[GGA-PBEsol] PbMn2SeTe2 (Imm2): formation energy = -0.02 eV per atom
[CHGNet 0.3.0 (machine-learned potential)] SnGe₉ (No. 44): volume per atom = 25.0 Å³/atom
[PET-OMat-S (machine-learned potential)] Pb₂SnGeS₄, atomically thin sheet: formation energy = -0.41 eV per atom
[PBE+D3(BJ)] W2Sn2SSe7 (Pm): volume per atom = 25.0 Å³/atom
[r²SCAN+D4] InAlSb2 (R-3m): calculated bandgap energy = 0.00 eV
[GGA-PBE] Nb₆Cr₄Fe₇C₅ (No. 12): length of lattice vector a = 11.27 Å, b-axis length = 7.887 Å, length of lattice vector c = 6.679 Å, angle β between the conventional lattice vectors a and c = 121.2 deg
[PET-OMat-S+D3(BJ) (machine-learned potential)] BiYO₂Te (No. 107): volume per atom = 19.3 Å³/atom
[GGA-PBEsol] TiVSi₄ (No. 38), +2.4% isotropic strain within the (001) plane: longest Ti bond length in the first coordination shell = 2.767 Å, εzz (z normal to the (001) plane) = -1.709 %